DFT results

r²SCAN run on Ca3V2O8 [#12] finished: ion-clamped dielectric constant (r²SCAN) = 3.69
r²SCAN run on TbAu2TlAs2 [#194] finished: V/N = 24.2 Å3/atom